Compound; Symmetry; Functional; ΔE_f [eV atom⁻¹]
Sr2YPaO6; P21/c; r2SCAN; -3.65
trigonal Na3La2Th; P-3m1; r2SCAN; 0.03